We ran r2SCAN on BaAl$_{2}$O$_{7}$B$_{2}$ (C2) (no spin) and found that its density ρ is 2.84 g/cm3 and its energy of cohesion is 6.48 eV per atom.

When Mo$_{3}$CrN$_{4}$ (Pm) is calculated with r2SCAN, the density ρ is 8.45 g/cm3, the energy of cohesion is 5.47 eV per atom and the density of states at the Fermi level is 0.25 per eV per atom.

We ran r2SCAN on RbPd2Sb2 (I4/mmm) (no spin) and found that its density ρ is 6.43 g/cm3, its energy of cohesion is 3.29 eV per atom and its density of states at the Fermi level is 0.49 per eV per atom.

When NiCa$_{2}$Ge$_{2}$ (C2/c) (no spin) is calculated with r2SCAN, the density ρ is 4.51 g/cm3, the energy of cohesion is 3.86 eV per atom and the density of states at the Fermi level is 0.60 per eV per atom.